ordered PtS0.5Se0.5Te in R3m, No. 160 was studied in HSE06 hybrid DFT, where its calculated band gap equals 0.00 eV.

Within HSE06 hybrid DFT, ordered CsSbS0.5TeSe0.5 in P1, No. 1 is found to have a volume of 44.6 Å³/atom.

Within r2SCAN meta-GGA, LaCuZnGa2 in I-4m2, No. 119 is found to have a lattice constant a of 4.287 Å, a lattice constant c of 10.30 Å, a density of 7.146 g/cm³ and a mean distance to the nearest neighbour of 2.666 Å.

TiCu3 in Fm-3m, No. 225 was studied in MACE-MPA-0 (machine-learned potential) (remark: without LO-TO splitting), where its highest zone-center phonon equals 241 cm-1.